Calculated properties

clean m-HfO$_2$($\bar{1}$11), surface Hf atom (bonded to 6 O, and to 2 F of the adsorbate; 1.3 Å below the adsorbate-free surface's top heavy atom) beside the adsorbed product of the step MoF6 → MoF5* + F*, adsorbate coverage of 0.76 per nm² | PBEsol ΔSCF on r2SCAN+rVV10 geometries (remark: its lab check passed, but had no case like this; its calibration, in a metal, may not carry over; the product may have lower forms; less sure for a transition metal in a compound) | Hf 4f7/2 binding energy (referenced to the vacuum level of the adsorbate-free surface, calibrated to one measured line) 21.49 eV